Simulation summary

Task: estimate the HSE06 hybrid DFT result for chlorine incorporated on the sulfur sublattice in Cd$_2$Hg$_2$STe$_3$ [R3m] (1 in every 4 substituted).
Answer: calculated E$_{gap}$ (HOMO-LUMO) 0.000 eV

Q: What does r2SCAN+rVV10 give for phosphorus incorporated on the platinum sublattice in PtTe [R$\bar{3}$m] (1 in every 14 substituted) (remark: doubtful)?
A: The energy of substitution is 1.35 eV.

Task: estimate the TM result for the (010) surface plane of KAs$_2$ [C2/m] (10.9 Å thin film).
Answer: VBM depth below vacuum 3.33 eV

Q: What does GGA-PBEsol give for Rb$_2$MnI$_6$ [Fm$\bar{3}$m]?
A: The c$_{11}$ is 13.62 GPa, the c$_{12}$ is 13.47 GPa, the c$_{44}$ is 8.08 GPa and the highest spin moment of any atom is 3.228 μB.

Q: What does r2SCAN+SOC give for a neutral antimony self-interstitial in Sc$_{10}$Ga$_3$Sb$_3$ [P$\bar{6}$2m] (32 atoms/cell)?
A: The density of states N(E) averaged over approximately E$_F$ ± 0.4 eV is 0.762 states/eV per atom.

Task: estimate the r2SCAN-L result for scandium incorporated on the zirconium sublattice in ZrPd$_6$In [P4/mmm] (1 in every 4 substituted) (remark: doubtful: the average over energy may be far from the value at the Fermi level itself, and can even change the other way).
Answer: density of states N(E) averaged over approximately E$_F$ ± 0.4 eV 0.502 states/eV per atom

Task: estimate the PET-MAD-S 1.6 (machine-learned potential) result for Nb$_2$RuSi$_2$ [P4/mbm].
Answer: isotropic shear modulus μ (Hill approximation) 113.8 GPa, polycrystalline Young's modulus (Hill) 285.8 GPa, c$_{11}$ 369.9 GPa, c$_{12}$ 171.8 GPa, c$_{13}$ 92.67 GPa and c$_{33}$ 319.3 GPa

Task: estimate the r2SCAN meta-GGA result for NaTePO$_5$ [P$\bar{1}$].
Answer: median optical transition energy E$_{med}$ 9.200 eV